WCo$_2$Al (P4/mmm), (110) face, slab thickness = 3.8 Å by PBEsol -> E$_{surf}$ 2.97 J/m²
CaAuInGa (C2/m), (100) face, slab thickness = 10.4 Å by HSE06 (remark: doubtful: it includes the strain energy of another functional's geometry) -> E$_{surf}$ 0.75 J/m²
In$_4$GaP$_4$As (Imm2), (010) face, slab thickness = 4.1 Å by HSE06 (remark: doubtful: it includes the strain energy of another functional's geometry) -> E$_{surf}$ 0.52 J/m²
Li$_2$HCl (R$\bar{3}$m), (11$\bar{2}$0) face, slab thickness = 11.6 Å by r2SCAN+D3(BJ) (remark: doubtful: it includes the strain energy of another functional's geometry) -> E$_{surf}$ 0.45 J/m²
In2Sn5 (Immm), (100) surface, 8.4 Å film by WC (remark: doubtful: it includes the strain energy of another functional's geometry) -> E$_{surf}$ 0.46 J/m²
HfTi$_4$C$_2$N$_3$ (C2/m), (001) face, slab thickness = 14.5 Å by PET-OMAD-S (machine-learned potential) -> E$_{surf}$ 2.76 J/m²
Ca$_3$SnSe$_4$ (P4/mmm), (110) face, slab thickness = 11.8 Å by PET-OMAD-S (machine-learned potential) -> E$_{surf}$ 0.35 J/m²
Ti4AuIn3 (P4/mmm), (110) surface, 10.4 Å film by LDA (remark: doubtful: it includes the strain energy of another functional's geometry) -> E$_{surf}$ 1.71 J/m²
zinc peroxide (ZnO$_2$) (Pa$\bar{3}$), (110) face, slab thickness = 3.4 Å by PBEsol -> E$_{surf}$ 1.19 J/m²
beta-strontium cyanamide (R$\bar{3}$m), (10$\bar{1}$0) face, slab thickness = 6.8 Å by PET-MAD-S 1.6 (machine-learned potential) -> E$_{surf}$ 0.98 J/m²
Sr$_4$IrAu (P4/mmm), (101) face, slab thickness = 8.5 Å by HSE06 (remark: doubtful: it includes the strain energy of another functional's geometry) -> E$_{surf}$ 0.38 J/m²
Rh2Zn4GeSi (P-6m2), (11-20) surface, 10.2 Å film by optB88-vdW (remark: doubtful: it includes the strain energy of another functional's geometry) -> E$_{surf}$ 1.26 J/m²